TiCrO4 (Cmmm), (010) surface, 9.7 Å film by GGA-PBE => mean distance to the nearest neighbour 1.888 Å, distance between the film's outermost nuclei 8.853 Å, shortest distance between two atoms 1.799 Å
graphite (C) (P6₃/mmc, No. 194), sheet, 5 layers by rev-vdW-DF2 => mean distance to the nearest neighbour 1.423 Å, height between the outermost atoms 13.27 Å, mean spacing of the layers 3.318 Å
rock-salt PbSe (Fm-3m), (001) surface, 18.3 Å film by GGA-PBEsol => mean distance to the nearest neighbour 2.910 Å, distance between the film's outermost nuclei 15.15 Å, shortest distance between two atoms 2.865 Å
rhombohedral ordered Sc₀.₇₅Al₀.₂₅N(112̄0) surface (R3̄m, No. 166), 7.8 Å film by GGA-PBE => mean distance to the nearest neighbour 2.079 Å, distance between the film's outermost nuclei 6.243 Å, shortest distance between two atoms 1.943 Å
rhombohedral AlZnScO₄(112̄0) surface (R3m, No. 160), 6.4 Å film by GGA-PBEsol => mean distance to the nearest neighbour 1.883 Å, distance between the film's outermost nuclei 5.183 Å, shortest distance between two atoms 1.769 Å
tetragonal GaNi₂CeAs(100) surface (I4mm, No. 107), 8.1 Å film by GGA-PBEsol => mean distance to the nearest neighbour 2.427 Å, distance between the film's outermost nuclei 6.683 Å, shortest distance between two atoms 2.310 Å
2H-Ag(0001) surface, 14.4 Å film by GGA-PBE => mean distance to the nearest neighbour 2.922 Å, distance between the film's outermost nuclei 11.90 Å, shortest distance between two atoms 2.921 Å
D022 Pd₃Nb(100) surface, 7.8 Å film by GGA-PBEsol => mean distance to the nearest neighbour 2.649 Å, distance between the film's outermost nuclei 5.844 Å, shortest distance between two atoms 2.631 Å
trigonal Ge₂P₂Te (P3̄m1, No. 164), sheet, 2 layers by PBE+D3(BJ) => mean distance to the nearest neighbour 2.425 Å, height between the outermost atoms 17.87 Å, mean spacing of the layers 10.11 Å
monoclinic GaIn₂PAs₂(010) surface (Cm, No. 8), 8.3 Å film by GGA-PBEsol => mean distance to the nearest neighbour 2.444 Å, distance between the film's outermost nuclei 6.872 Å, shortest distance between two atoms 2.318 Å
tetragonal TlNi₂Se₂(101) surface (I4/mmm, No. 139), 11.0 Å film by GGA-PBEsol => mean distance to the nearest neighbour 2.418 Å, distance between the film's outermost nuclei 10.35 Å, shortest distance between two atoms 2.213 Å
LaSn2 (Cmmm), (100) surface, 9.1 Å film by GGA-PBEsol => mean distance to the nearest neighbour 3.082 Å, distance between the film's outermost nuclei 7.540 Å, shortest distance between two atoms 2.955 Å
monoclinic SnZrSe₄ (P2/m, No. 10), sheet, 2 layers by PBE+D3(BJ) => mean distance to the nearest neighbour 2.690 Å, height between the outermost atoms 9.299 Å, mean spacing of the layers 6.089 Å
orthorhombic SnCuNi₂(100) surface (Ama2, No. 40), 6.4 Å film by GGA-PBEsol => mean distance to the nearest neighbour 2.536 Å, distance between the film's outermost nuclei 4.627 Å, shortest distance between two atoms 2.486 Å
monoclinic ReMoNbS₆ (Cm, No. 8), sheet, 2 layers by r²SCAN+D3(BJ) => mean distance to the nearest neighbour 2.399 Å, height between the outermost atoms 9.364 Å, mean spacing of the layers 6.187 Å
monoclinic Fe₂GeS₂Se(010) surface (Pc, No. 7), 5.6 Å film by GGA-PBEsol (remark: doubtful) => mean distance to the nearest neighbour 2.178 Å, distance between the film's outermost nuclei 4.764 Å, shortest distance between two atoms 2.101 Å
As2Si3O9 (P63/m), sheet, 1 layer by PBE+D3(BJ) => mean distance to the nearest neighbour 1.659 Å, height between the outermost atoms 4.406 Å, lattice constant a 6.857 Å
Sn₃H, sheet, with Cl for the outermost H by GGA-PBE => mean distance to the nearest neighbour 2.615 Å, height between the outermost atoms 15.75 Å, distance from a replaced site to the nearest atom of the rest of the film 2.357 Å
InAl₅Se₄S₂, sheet by r²SCAN => mean distance to the nearest neighbour 2.399 Å, height between the outermost atoms 5.004 Å, lattice constant a 3.740 Å, lattice constant b 19.46 Å, mean distance from In to its 4 nearest neighbours 2.572 Å, mean distance from Al to its 4 nearest neighbours 2.466 Å
trigonal ordered PtSe₀.₂₅S₁.₇₅ (P3m1, No. 156), sheet, 1 layer by PBE+D3(BJ) => mean distance to the nearest neighbour 2.398 Å, height between the outermost atoms 2.682 Å, lattice constant a 7.111 Å
orthorhombic ordered GaAs₀.₅Sb₀.₅(010) surface (Pmc2₁, No. 26), 14.6 Å film by GGA-PBE => mean distance to the nearest neighbour 2.546 Å, distance between the film's outermost nuclei 12.72 Å, shortest distance between two atoms 2.508 Å
GeSiCSn (P3m1), (11-20) surface, 3.7 Å film by GGA-PBE => mean distance to the nearest neighbour 2.003 Å, distance between the film's outermost nuclei 2.931 Å, shortest distance between two atoms 1.774 Å
rhombohedral ZnCuSTe(112̄0) surface (R3m, No. 160), 5.7 Å film by r²SCAN => mean distance to the nearest neighbour 2.308 Å, distance between the film's outermost nuclei 4.191 Å, shortest distance between two atoms 2.178 Å
hexagonal Cs₆O₂ICl(112̄0) surface (P6̄m2, No. 187), 8.1 Å film by GGA-PBE => mean distance to the nearest neighbour 2.988 Å, distance between the film's outermost nuclei 7.558 Å, shortest distance between two atoms 2.733 Å
tetragonal InSc₂YN₄(100) surface (I4̄m2, No. 119), 4.7 Å film by GGA-PBE => mean distance to the nearest neighbour 2.184 Å, distance between the film's outermost nuclei 2.704 Å, shortest distance between two atoms 2.101 Å
hexagonal AlSrSi(112̄0) surface (P6̄m2, No. 187), 4.2 Å film by r²SCAN => mean distance to the nearest neighbour 2.684 Å, distance between the film's outermost nuclei 2.357 Å, shortest distance between two atoms 2.375 Å
W3Ge2Si4 (Fmm2), (100) surface, 6.9 Å film by GGA-PBE => mean distance to the nearest neighbour 2.547 Å, distance between the film's outermost nuclei 5.135 Å, shortest distance between two atoms 2.487 Å
rhombohedral GeSb₂Te₄(101̄1) surface (R3̄m, No. 166), 7.3 Å film by GGA-PBEsol => mean distance to the nearest neighbour 2.817 Å, distance between the film's outermost nuclei 8.073 Å, shortest distance between two atoms 2.711 Å
ScNiSi (Pnma), (010) surface, 8.0 Å film by GGA-PBE => mean distance to the nearest neighbour 2.441 Å, distance between the film's outermost nuclei 6.194 Å, shortest distance between two atoms 2.300 Å
trigonal CdMgSSe(112̄0) surface (P3m1, No. 156), 12.5 Å film by r²SCAN => mean distance to the nearest neighbour 2.485 Å, distance between the film's outermost nuclei 11.24 Å, shortest distance between two atoms 2.370 Å
LaSi2NbO8 (I-4m2), (100) surface, 3.5 Å film by GGA-PBE => mean distance to the nearest neighbour 1.732 Å, distance between the film's outermost nuclei 2.612 Å, shortest distance between two atoms 1.616 Å
rhombohedral GeBiSbTe₄ (R3m, No. 160), sheet, 2 layers by rev-vdW-DF2 => mean distance to the nearest neighbour 3.007 Å, height between the outermost atoms 25.12 Å, mean spacing of the layers 13.95 Å